| Formula | Space group | System | Theory | Specific surface energy [J/m2] |
|---|---|---|---|---|
| zirconium thallium nitride Zr3TlN | Pm-3m, #221 | (111) slab | DFT (r2SCAN) | 1.60 |